Calculated properties

Task: estimate the r2SCAN result for Ge substituting for Ga in Ni2AuGa (P4/mmm) (1 in 8) (remark: doubtful: the average over energy may be far from the value at the Fermi level itself, and can even change the other way).
Answer: average DOS within approximately ±0.4 eV of the Fermi level 0.446 states/eV per atom

Q: What does HSE06 give for As substituting for P (site 1 of 3) in W2P3 (C2/m) (1 in 18)?
A: The average DOS within approximately ±0.4 eV of the Fermi level is 0.245 states/eV per atom.

Task: estimate the PBEsol result for BaW2O6 (C2/m).
Answer: average DOS within approximately ±0.4 eV of the Fermi level 0.012 states/eV per atom

Task: estimate the PBEsol result for TaTcIrAl (F-43m).
Answer: average DOS within approximately ±0.4 eV of the Fermi level 0.087 states/eV per atom

Q: What does HSE06 give for the point defect N(O) in Zr2O (P-3m1) (1 of 9 replaced)?
A: The average DOS within approximately ±0.4 eV of the Fermi level is 0.243 states/eV per atom.

Task: estimate the rev-vdW-DF2 result for Te3P4 (C2/m).
Answer: average DOS within approximately ±0.4 eV of the Fermi level 0.278 states/eV per atom

Q: What does HISS give for the point defect Sn(Mg) in CaMgCu (P21/c) (1 of 8 replaced)?
A: The average DOS within approximately ±0.4 eV of the Fermi level is 0.419 states/eV per atom.

Task: estimate the HSE06 result for the point defect Pd(Pt) in Pt2Ag (I4/mmm) (1 of 18 replaced).
Answer: average DOS within approximately ±0.4 eV of the Fermi level 0.765 states/eV per atom